First-principles data

[r²SCAN with spin–orbit coupling] BaAu2S2 (I4_1/amd): undoped carriers of each sign (900 K) = 2.7e+15 per cm³
[HSE06 with spin–orbit coupling] KMo3Se3 (P6_3/m): undoped carriers of each sign (300 K) = 3.8e+19 per cm³, undoped carriers of each sign (600 K) = 5.8e+19 per cm³, undoped carriers of each sign (900 K) = 8.1e+19 per cm³
[r²SCAN with spin–orbit coupling] In2MoO6 (P4_2/mnm) (remark: The undoped crystal's own electrons and holes change the coefficient by 10 μV/K or more up to 10¹⁸ per cm³ at 900 K, and the second set's often at heavier doping and lower temperature too. Those values hang on the gap, and on giving electrons and holes the same relaxation time. r2SCAN usually makes a gap too narrow. HSE06 gives these bands a gap of 2.32 eV): undoped carriers of each sign (900 K) = 4.3e+16 per cm³
[HSE06 with spin–orbit coupling] GeSbTe3 (R-3): undoped carriers of each sign (300 K) = 3.9e+15 per cm³, undoped carriers of each sign (600 K) = 4.1e+17 per cm³, undoped carriers of each sign (900 K) = 3e+18 per cm³
[r²SCAN with spin–orbit coupling] CsMo3Se3 (P63/m) (remark: The undoped crystal's own electrons and holes change the coefficient by 10 μV/K or more up to 10²⁰ per cm³ at 300 K, up to 10²⁰ at 600 K and up to 10²⁰ at 900 K, and the second set's often at heavier doping and lower temperature too. Those values, of which some even have their sign reversed, hang on the gap, and on giving electrons and holes the same relaxation time. r2SCAN usually makes a gap too narrow. HSE06 gives these bands a gap of 0.02 eV): undoped carriers of each sign (300 K) = 3.7e+19 per cm³, undoped carriers of each sign (600 K) = 6.2e+19 per cm³, undoped carriers of each sign (900 K) = 1e+20 per cm³
[r²SCAN with spin–orbit coupling] Nd2Zn6Ge3 (P-62m) (remark: The undoped crystal's own electrons and holes change the coefficient by 10 μV/K or more up to 10²⁰ per cm³ at 300 K, up to 10²¹ at 600 K and up to 10²¹ at 900 K, and the second set's often at heavier doping and lower temperature too. Those values, of which some even have their sign reversed, hang on the overlap, and on giving electrons and holes the same relaxation time. r2SCAN can close a real gap): undoped carriers of each sign (300 K) = 4.6e+20 per cm³, undoped carriers of each sign (600 K) = 5.1e+20 per cm³, undoped carriers of each sign (900 K) = 6e+20 per cm³
[HSE06 with spin–orbit coupling] AgBiSCl2 (Cmcm): undoped carriers of each sign (900 K) = 1.1e+16 per cm³